γ-InSe in R3m, #160, biaxially strained by -3% in the (0001) plane, cell otherwise fixed by HSEsol → computed VBM–CBM gap 1.51 eV [measured: unstrained InSe (rhombohedral, R3m): band gap = 1.32 eV (indirect)]
K4GaBr5 in I4, #79, (001) biaxial strain, ε = +2% by MN12-SX → computed VBM–CBM gap 4.22 eV